Simulation summary

Calculations on an extra Co in BPSG doped at 3 B and 2 P per 14 Si (mean of per-cell minimum-energy sites) with HSE06 on r2SCAN geometries (remark: not checked against measurements; the glass is a bond-switching model) yield a (+1/+2) level relative to the valence band maximum of 2.91 eV, a (0/+1) level relative to the valence band maximum of 4.13 eV and an acceptor ionization energy (-1/0) of 4.98 eV.
With HSE06, we obtain for Sn on Hf's site next to interstitial Cu in monoclinic HfO2 in P21/c (in its lowest form at each charge) (remark: not checked against measurements) a (-1/+1) level relative to the valence band maximum of 4.13 eV, a rate of change with pressure of E_T − E_V for the (+1/-1) level of 36 meV/GPa and a pressure coefficient of E_C − ε(+1/-1) of -35 meV/GPa.
With HSE06, we obtain for the (Mn(Ga) + Hᵢ) complex in α-gallium(III) nitride (global-minimum configuration found for each charge state) (remark: the pair may not be bound; not checked against measurements) a (+1/+2) level relative to the valence band maximum of 0.27 eV, a rate of change with pressure of E_T − E_V for the (+2/+1) level of -1 meV/GPa and a pressure coefficient of E_C − ε(+2/+1) of 39 meV/GPa.
Calculations on La on Hf's site next to a vacancy of O in HfSiO4 in I41/amd (in its lowest form at each charge) with DD-r2SCAN (remark: not checked against measurements) yield a (-2/-1) level relative to the valence band maximum of 7.45 eV, a rate of change with pressure of E_T − E_V for the (-1/-2) level of 12 meV/GPa and a pressure coefficient of E_C − ε(-1/-2) of 13 meV/GPa.
With r2SCAN, we obtain for the (C(Si) + Cl(C)) complex in 4H-silicon carbide in P6₃mc, hexagonal (global-minimum configuration found for each charge state) (remark: its two charges lie on unlike sites or axes; not checked against measurements) a (+1/+2) level relative to the valence band maximum of 1.57 eV, a rate of change with pressure of E_T − E_V for the (+2/+1) level of -4 meV/GPa and a pressure coefficient of E_C − ε(+2/+1) of 6 meV/GPa.
With DD-RSH-CAM, we obtain for Ta(In) in ordered In₀.₂₅Al₀.₇₅As in P4̄3m, cubic (chemically ordered alloy) (remark: spin-orbit coupling matters here, and is left out; less sure for a partly filled d or f shell) a (+1/+2) level relative to the valence band maximum of 0.43 eV, a (+1/+2) level's depth below the conduction band minimum of 1.83 eV, a (0/+1) level relative to the valence band maximum of 0.95 eV and a donor ionization energy (0/+1) of 1.31 eV.
With HISS, we obtain for Sn on Ga's site next to a vacancy of Ga in InGaZnO4 in P2/m (with its cations ordered, net spin 1 μB at charge -1 and 0 μB at charge -2) (remark: one charge is never the lowest (negative U); this method missed its lab check) a (-2/-1) level relative to the valence band maximum of 1.85 eV and a (-2/-1) level's depth below the conduction band minimum of 2.19 eV.
With DD-r2SCAN, we obtain for the (Te(As) + V(In)) complex in CuAu-I ordered In₀.₅Ga₀.₅As (ordered phase of the alloy, minimum-energy defect configuration at each q) (remark: the spin is unsure; not checked against measurements) an acceptor ionization energy (-1/0) of 0.24 eV, a rate of change with pressure of E_T − E_V for the (0/-1) level of -24 meV/GPa and a pressure coefficient of E_C − ε(0/-1) of 124 meV/GPa.
With r2SCAN, we obtain for Sc on Al's site in α-Al2O3 in R-3c (net spin 0 μB at charge 0 and 1 μB at charge -1) (remark: this method missed its lab check) an acceptor ionization energy (-1/0) of 6.87 eV and a (-1/0) level's depth below the conduction band minimum of 0.28 eV.
With r2SCAN, we obtain for Ga on Si's site next to Ga on Si's site in α-quartz SiO2 in P3221 (in its lowest form at each charge) (remark: the pair may not be bound; not checked against measurements) a (-2/-1) level relative to the valence band maximum of 2.49 eV, a rate of change with pressure of E_T − E_V for the (-1/-2) level of -8 meV/GPa and a pressure coefficient of E_C − ε(-1/-2) of 101 meV/GPa.
With r2SCAN+rVV10 with HSE06 band edges, we obtain for Taᵢ in stibnite antimony sulfide in Pnma, orthorhombic (remark: a lower state may be missing; spin-orbit coupling matters here, and is left out; less sure for a partly filled d or f shell; an unsure finite-size correction) a (+3/+5) level relative to the valence band maximum of 1.01 eV and a (+3/+5) level's depth below the conduction band minimum of 0.81 eV.
With HSE06, we obtain for Sb on S's site in free-standing monolayer 1T-ZrS2 (remark: such values missed their lab check) an acceptor ionization energy (-1/0) of 1.40 eV, a (-1/0) level's depth below the conduction band minimum of 0.65 eV and a (0/-1) transition level referenced to vacuum of -5.71 eV.
With HSE06, we obtain for C(Ge) in ordered GeSe₀.₂₅S₀.₇₅ in P1̄, triclinic (ordered alloy, 2i site coordinated by 2 S and 1 Se, mean distance 2.47 Å) a (+1/+2) level relative to the valence band maximum of 0.31 eV, a (+1/+2) level's depth below the conduction band minimum of 1.32 eV, a (0/+1) level relative to the valence band maximum of 0.77 eV, a donor ionization energy (0/+1) of 0.86 eV, an acceptor ionization energy (-1/0) of 1.05 eV and a (-1/0) level's depth below the conduction band minimum of 0.58 eV.
Calculations on Bi(Y) in C-type yttria (6-fold O-coordinated Y site, mean distance 2.28 Å, total magnetic moment 0 μB for q = 0 and 1 μB for q = -1) with HSE06 (remark: one charge is never the lowest (negative U)) yield an acceptor ionization energy (-1/0) of 4.77 eV and a (-1/0) level's depth below the conduction band minimum of 0.89 eV.
Calculations on As(O) in m-zirconium dioxide (4-fold Zr-coordinated O site, mean distance 2.21 Å, total magnetic moment 1 μB for q = +4 and 0 μB for q = +3) with HISS (remark: it has rearranged away from the named sites; one charge is never the lowest (negative U); this method missed its lab check) yield a (+3/+4) level relative to the valence band maximum of 2.14 eV and a (+3/+4) level's depth below the conduction band minimum of 4.00 eV.
With r2SCAN, we obtain for the (Zn(Ga) + Liᵢ) complex in β-gallium(III) oxide in C2/m, monoclinic (global-minimum configuration found for each charge state) (remark: one charge would lose its carrier to a band; not checked against measurements) a (+1/+2) level relative to the valence band maximum of -0.41 eV, a rate of change with pressure of E_T − E_V for the (+2/+1) level of -21 meV/GPa and a pressure coefficient of E_C − ε(+2/+1) of 66 meV/GPa.
With DD-RSH-CAM, we obtain for Sc(W) in WO₃ (tungsten(VI) oxide) in P2₁/c, monoclinic (remark: less sure for a partly filled d or f shell) a (+2/+3) level relative to the valence band maximum of 1.02 eV and a (+2/+3) level's depth below the conduction band minimum of 2.84 eV.
Calculations on the (Ca(Al) + Hᵢ) complex in wurtzite aluminum nitride in P6₃mc, hexagonal (spin state with total moment 0 μB for defect charge 0 and 1 μB for defect charge -1, metastable form of the defect at charge -1) with r2SCAN (remark: one charge is never the lowest (negative U); this method missed its lab check) yield an acceptor ionization energy (-1/0) of 4.83 eV and a (-1/0) level's depth below the conduction band minimum of 0.07 eV.
With HISS, we obtain for the (Ge(Si) + Nᵢ) complex in diamond cubic silicon in Fd3̄m, cubic (spin state with total moment 1 μB for defect charge 0 and 0 μB for defect charge -1, metastable form of the defect at charge -1) (remark: this method missed its lab check) an acceptor ionization energy (-1/0) of 1.36 eV and a (-1/0) level's depth below the conduction band minimum of 0.06 eV.
With DD-RSH-CAM, we obtain for Ru(Al) in magnesium aluminum oxide spinel in Fd3̄m, cubic (remark: less sure for a partly filled d or f shell; the host's gap may be too wide) a (-2/-1) level relative to the valence band maximum of 8.85 eV and a (-2/-1) level's depth below the conduction band minimum of 0.38 eV.
Calculations on Ca(La) in rhombohedral LAO in R3̄c, rhombohedral (spin state with total moment 2 μB for defect charge +1 and 1 μB for defect charge 0) with HISS (remark: this method missed its lab check) yield a (0/+1) level relative to the valence band maximum of 0.46 eV and a donor ionization energy (0/+1) of 5.70 eV.
With DD-r2SCAN, we obtain for the (C(P) + V(P)) complex in zinc-blende indium(III) phosphide (global-minimum configuration found for each charge state) a (0/+2) level relative to the valence band maximum of 0.41 eV, a rate of change with pressure of E_T − E_V for the (+2/0) level of -103 meV/GPa and a pressure coefficient of E_C − ε(+2/0) of 191 meV/GPa.
Calculations on Ce(Al) in ordered In₀.₂₅Al₀.₇₅P in P4̄3m, cubic (chemically ordered alloy) with r2SCAN with HSE06 band edges (remark: less sure for a partly filled d or f shell; the host's gap may be too narrow; not checked against measurements) yield a (0/+1) level relative to the valence band maximum of 0.57 eV and a donor ionization energy (0/+1) of 1.83 eV.
Calculations on H(F) in orthorhombic yttrium trifluoride (Wyckoff site 8d, coordinated by 3 Y and 8 F at an average distance of 2.55 Å) with HSE06 (remark: a charge may not be stable; the carriers may be the host's own; the host's gap may be too narrow) yield a (-4/-3) level relative to the valence band maximum of 9.97 eV and a (-4/-3) level's depth below the conduction band minimum of 0.26 eV.